hybrid DFT (HSE06) gives Ni_{Hf} in tetragonal hafnia a nearest-neighbor Ni-O distance (charge state +6) of 1.80 Å, a Ni displacement from the ideal lattice site, charge state +6 of 0.58 Å, a nearest-neighbor Ni-O distance (charge state +5) of 1.80 Å, a Ni displacement from the ideal lattice site, charge state +5 of 0.51 Å, a nearest-neighbor Ni-O distance (charge state +4) of 1.78 Å and a Ni displacement from the ideal lattice site, charge state +4 of 0.43 Å.